| formula | system | method | remark | C–H bond length [Å] | C–C bond length [Å] | C–Hf bond length [Å] | z coordinate relative to the highest non-hydrogen atom of the slab without adsorbate [Å] |
|---|---|---|---|---|---|---|---|
| silanol-terminated SiO₂ (α-cristobalite, (101) face) with 4.9 single ≡Si–OH sites per nm² | C atom (in C13H17HfO; bonded to H, 2 C and Hf; one of 8 alike) of the adsorbed product of the step O-H* + Hf(MeCp)2Me(OMe) → O-Hf(MeCp)2(OMe)* + CH4, surface concentration Γ = 0.61 nm⁻² | r²SCAN+rVV10 | the product may have lower forms | 1.08 | 1.42 | 2.53 | 3.5 |